Computed values

rSCAN predicts that Li₂Ba₂ZrSe₃S₂ [C2/m] has a calculated band gap Eg of 0.9 eV.

HSEsol predicts that ordered Sc₀.₈₇₅Ga₀.₁₂₅N [I4/mmm] has a calculated band gap Eg of 1.1 eV.

r2SCAN+rVV10 predicts that Cs₂PbBr₆ [Fm3̄m] has a calculated band gap Eg of 0.4 eV.

PBEsol gives Sc₂Y [I4/mmm] a calculated band gap Eg of 0.0 eV.